According to LDA, a rocksalt-structured MgO/BeO superlattice with (001) interfaces (alternating 5 and 1 cation planes, zero stress) (remark: not checked against measurements) has a total energy referenced to 0.833 NaCl-type MgO plus 0.167 wurtzite-type BeO of 200.3 meV per formula unit.